Calculated properties

| Formula | Symmetry | Case | Functional | Result |
|---|---|---|---|---|
| NaNiO2 | P21/c | +4.5% shear strain between [100] and [010] | PBEsol+DMFT | maximum dynamically screened moment of a d shell in the paramagnetic state 0.998 μB; maximum equal-time d-shell moment 1.370 μB |
| BaCaCdSb2 | Cmc21 | - | r²SCAN | conduction-band effective mass 0.29 m_0 |
| SrAlPt2Sn | I-4m2 | - | optB88-vdW | density of states within about 0.2 eV of the Fermi energy 0.481 states/eV per atom |
| Cd-Sc-Ag compound CdSc2Ag | P4/mmm | - | PET-OMat-S (machine-learned potential) | formation enthalpy -0.30 eV/atom |